Crystal, Space group, Method, Remark, Mixing energy relative to BaTe and MgTe in the Fm-3m structure [meV atom⁻¹]
Ba₃MgTe₄, Pm-3m, PET-OMAD-S (machine-learned potential), doubtful: the cell and its end members may not have kept one structure, 136.0
BaMg₃Te₄, Pm-3m, WC, doubtful: it includes the strain energy of another functional's geometry, 216.7